With ωB97M-V/SMD//B3LYP-D4 with no outer waters, we obtain for [Au(SO4)2(H2O)2]⁻(aq) (square planar, singlet, ligand bound by 2 sulfuryl O; ligand, in any protonation state: sulfate) an IAO partial charge of Au of 1.50 e, a ⟨q_IAO(SO4)⟩ per ligand of -1.41 e, a mean IAO fragment charge per aquo ligand of 0.16 e and a highest IAO charge on any H atom of 0.458 e. Calculations on aqueous [Au(C2H4NO2)(OH)]⁻ (linear, singlet, ligand bound by 1 amine N; ligand, in any protonation state: glycinate) with ωB97M-V/SMD//B3LYP-D4 with no outer waters yield an IAO partial charge of Au of 0.44 e, an IAO charge of glycinate of -0.74 e, a sum of IAO atomic charges over the OH ligand of -0.70 e and a highest IAO charge on any H atom of 0.378 e.